{"compound": "monoclinic AlGaAsSb", "space_group": "Pm", "method": "PBE", "transverse speed of sound in a polycrystal [km/s]": 2.648, "elastic Debye temperature [K]": 292.2}
{"compound": "InB2P3", "space_group": "Imm2", "system": "(100) surface, 5.1 Å film", "method": "LDA", "remark": "doubtful: it includes the strain energy of another functional's geometry", "surface energy [J/m²]": 1.24}
{"compound": "WCrSi4", "space_group": "C2/m", "system": "(110) surface, 11.6 Å film", "method": "PBE", "remark": "doubtful", "work function [eV]": 4.97}
{"compound": "tetragonal Al2Ga2PAs3", "space_group": "P-4m2", "system": "Ge substitutional on Ga (Ge_Ga), ε_biaxial = +0.5%, strain plane (001) in the ordered-cell basis, doping level 1/8", "method": "PBEsol", "lattice constant a [Å]": 3.994, "lattice constant c [Å]": 11.18, "mean distance from the doped site to its 4 nearest neighbours [Å]": 2.500, "change in volume per atom [%]": 0.304}
{"compound": "WMo3P4Br4", "system": "two-dimensional crystal", "method": "PBEsol", "remark": "doubtful", "electron affinity [eV]": 3.18}
{"compound": "β-cobalt aluminide", "system": "Ni substitutional on Co (Ni_Co), 6.25% Ni doping", "method": "PW91", "remark": "doubtful", "density of states within about 0.4 eV of the Fermi level [states/eV per atom]": 0.469}
{"compound": "NaLiTaNbS6", "space_group": "R3", "method": "optB88-vdW", "remark": "doubtful: the cell and its end members may not have kept one structure", "energy of mixing from Li2TaNbS6 and Na2TaNbS6 in the R3 structure [meV/atom]": 14.17}
{"compound": "orthorhombic Sn3CdO4", "space_group": "Amm2", "system": "two-dimensional crystal, 2-layer stack", "method": "LDA", "remark": "doubtful", "ionization potential [eV]": 5.24}
{"compound": "rhombohedral Al2GaIn2As5", "space_group": "R3m", "system": "(11-20) facet, film 4.1 angstroms in thickness", "method": "PBEsol", "surface energy [J/m²]": 0.53}
{"compound": "Zn2STe", "space_group": "R3m", "system": "(11-20) surface, 8.1 Å film", "method": "HSE06@PBE", "electron affinity [eV]": 3.25}
{"compound": "trigonal ZnHgS2", "space_group": "P3m1", "system": "(11-20) facet, film 3.9 angstroms in thickness", "method": "PET-OMat-S (machine-learned potential)", "surface energy [J/m²]": 0.15}
{"compound": "baddeleyite (zirconia)", "system": "(001) facet, film 7.8 angstroms in thickness", "method": "LDA", "electron affinity [eV]": 3.88, "measured": "ZrO2 (phase not stated): electron affinity 2.4 eV"}